Crystal & Symmetry & Theory & Result \\
\hline
Br6 Cs2 Mg1 Tl1 & Fm-3m & r2SCAN+rVV10 & current spin polarization P (majority minus minority) 0.00 %; r.m.s. velocity on the Fermi surface 3.54 10⁵ m/s; minimum plasma frequency over all directions 1.61 eV; ρλ figure of merit 68.9 10⁻¹⁶ Ω m²; best-axis ρλ product 68.9 10⁻¹⁶ Ω m²; highest ρλ among the transport axes 68.9 10⁻¹⁶ Ω m² \\
rock-salt indium monotelluride & - & r2SCAN+rVV10 & current spin polarization P (majority minus minority) 0.00 %; r.m.s. velocity on the Fermi surface 11.09 10⁵ m/s; minimum plasma frequency over all directions 6.77 eV; ρλ figure of merit 12.0 10⁻¹⁶ Ω m²; best-axis ρλ product 12.0 10⁻¹⁶ Ω m²; highest ρλ among the transport axes 12.0 10⁻¹⁶ Ω m² \\
Se4 Zr5 & I4/m & r2SCAN & current spin polarization P (majority minus minority) 0.00 %; minimum plasma frequency over all directions 2.43 eV; maximum plasma frequency over all directions 2.43 eV; ρλ figure of merit 24.6 10⁻¹⁶ Ω m²; best-axis ρλ product 22.7 10⁻¹⁶ Ω m²; highest ρλ among the transport axes 25.7 10⁻¹⁶ Ω m² \\
chalcopyrite TlCuSe2 & - & r2SCAN+rVV10 & current spin polarization P (majority minus minority) 0.00 %; r.m.s. velocity on the Fermi surface 2.24 10⁵ m/s; minimum plasma frequency over all directions 0.23 eV; ωp,a 0.28 eV; plasma frequency along the b axis 0.28 eV; plasma frequency for light polarized along c 0.23 eV \\
Rh3 Sr2 Zn1 & R-3m & r2SCAN & current spin polarization P (majority minus minority) 0.00 %; minimum plasma frequency over all directions 1.90 eV; maximum plasma frequency over all directions 3.53 eV; ρλ figure of merit 21.2 10⁻¹⁶ Ω m²; best-axis ρλ product 16.4 10⁻¹⁶ Ω m²; highest ρλ among the transport axes 50.3 10⁻¹⁶ Ω m² \\
B2 MgRh & - & r2SCAN+rVV10 & current spin polarization P (majority minus minority) 0.00 %; r.m.s. velocity on the Fermi surface 8.12 10⁵ m/s; minimum plasma frequency over all directions 7.25 eV; ρλ figure of merit 7.7 10⁻¹⁶ Ω m²; best-axis ρλ product 7.7 10⁻¹⁶ Ω m²; highest ρλ among the transport axes 7.7 10⁻¹⁶ Ω m² \\
La1 Pt1 Zr1 & P4/nmm & r2SCAN+D4 & current spin polarization P (majority minus minority) 0.00 %; r.m.s. velocity on the Fermi surface 4.73 10⁵ m/s; ωp,a 4.08 eV; plasma frequency along the b axis 4.08 eV; plasma frequency for light polarized along c 4.38 eV; minimum plasma frequency over all directions 4.08 eV \\
1T-titanium ditelluride & P-3m1 & r2SCAN+rVV10 & current spin polarization P (majority minus minority) 0.00 %; r.m.s. velocity on the Fermi surface 4.26 10⁵ m/s; minimum plasma frequency over all directions 1.87 eV; ρλ figure of merit 30.6 10⁻¹⁶ Ω m²; best-axis ρλ product 24.4 10⁻¹⁶ Ω m²; highest ρλ among the transport axes 62.9 10⁻¹⁶ Ω m² \\
Co2 Ga3 Y1 & P6/mmm & r2SCAN & current spin polarization P (majority minus minority) 0.00 %; minimum plasma frequency over all directions 1.37 eV; maximum plasma frequency over all directions 2.46 eV; ρλ figure of merit 35.6 10⁻¹⁶ Ω m²; best-axis ρλ product 19.9 10⁻¹⁶ Ω m²; highest ρλ among the transport axes 58.7 10⁻¹⁶ Ω m² \\
Hf1 Pt6 Ta1 & P6_3/mmc & r2SCAN & current spin polarization P (majority minus minority) 0.00 %; minimum plasma frequency over all directions 1.99 eV; maximum plasma frequency over all directions 2.63 eV; ρλ figure of merit 29.0 10⁻¹⁶ Ω m²; best-axis ρλ product 23.5 10⁻¹⁶ Ω m²; highest ρλ among the transport axes 54.1 10⁻¹⁶ Ω m² \\
Y4PdZn & F-43m & r2SCAN & current spin polarization P (majority minus minority) 0.00 %; minimum plasma frequency over all directions 1.51 eV; maximum plasma frequency over all directions 1.51 eV; ρλ figure of merit 38.4 10⁻¹⁶ Ω m²; best-axis ρλ product 38.4 10⁻¹⁶ Ω m²; highest ρλ among the transport axes 38.4 10⁻¹⁶ Ω m² \\
Na1 Nb5 Se8 & C2/m & r2SCAN & current spin polarization P (majority minus minority) 0.00 %; minimum plasma frequency over all directions 0.66 eV; maximum plasma frequency over all directions 2.56 eV; ρλ figure of merit 51.5 10⁻¹⁶ Ω m²; best-axis ρλ product 24.4 10⁻¹⁶ Ω m²; highest ρλ among the transport axes 257.5 10⁻¹⁶ Ω m² \\